polar Pca2₁ Hf₀.₅Zr₀.₅O₂ containing Ba on 6.25% of cation sites together with compensating O-site vacancies on 3.12% of O sites, ε_biax = +2%, (111) film, one Hf₁₅Zr₁₅Ba₂O₆₂ SQS, monodomain, axes: 1 long, 3 along P (P = 0 in fluorite) | r2SCAN+rVV10 (remark: not checked against measurements; the polar phase is strongly distorted) | elastic constant C11: 269 GPa | elastic constant C22: 333 GPa | elastic constant C33: 350 GPa | elastic constant C23: 100 GPa | elastic constant C13: 77 GPa | elastic constant C12: 88 GPa
amorphous In2O3, In atom (neighbours O at 2.21, 2.23, 2.26, 2.27 and 2.32 Å; H at 1.86 Å; nearest metal In at 3.32 Å; 1.86 Å from the defect) at an O vacancy holding one H (charge +1; as H on metal; the missing O was bonded to 3 In; nearest metals In at 2.3 Å, In at 2.7 Å, In at 2.8 Å, In at 2.8 Å and In at 3.6 Å) | r2SCAN (remark: such values missed their lab check, which had only other elements; a learned potential made the glass) | quadrupole coupling C_Q of ¹¹⁵In: -196 MHz | field-gradient asymmetry η: 0.69